Ti$_4$Nb$_4$C$_5$N$_3$ (No. 166), spin-orbit: if heavy | r2SCAN with the coupling to phonons | Sommerfeld coefficient γ (r2SCAN, SOC-corrected where applicable) 22.53 mJ/(mol K²)
Mn$_2$NiBe (No. 129), no spin | r²SCAN | heat of formation 0.13 eV atom⁻¹
Ca2MgSiF2 (P63/mmc) | r²SCAN | modulus of rigidity 28 GPa | modulus of elasticity in tension 71 GPa
KAuO$_2$ (potassium aurate(III)) (No. 64) | HSE06 | calculated band gap E$_g$ 3.32 eV